substitutional hydrogen on an oxygen site, H_O, in amorphous indium tungsten zinc oxide (In:W:Zn = 3:1:2), charge state 0, H bonded to two Zn atoms (1.60 and 2.01 Å), closest O 2.58 Å away from H
functional: r2SCAN
remark: a learned potential made the glass
Bader charge of H: -0.41 e

additional H atom in a-Ta₅₀C₂₅N₂₅, in one cell, at the highest saddle of the easiest endless path, with nearby atoms Ta 1.80, Ta 1.84, C 1.85, Ta 2.19, Ta 2.25 Å away
functional: r2SCAN
remark: a learned potential made the glass
Bader charge of H: -0.48 e
rough partial volume of H: 1.9 Å³
largest displacement of a host atom (one of C): 0.16 Å